formula & theory & remark & mean cation coordination number & mean bond length [angstrom] & formation energy E$_f$ [eV/atom] \\
\hline
amorphous Nb81La19 oxide & r2SCAN+rVV10 & a learned potential made the glass & 5.94 & 2.094 & -3.04 \\